DFT results

orthorhombic Zr3Ge3Ta2C2 [Fmmm, No. 69] by PET-MAD-S 1.6 (machine-learned potential) (remark: doubtful: the cell and its end members may not have kept one structure) => energy of mixing ΔE_mix (reference states: Zr3TaC and Ge3TaC, both in space group Pm-3m) -200.5 meV/atom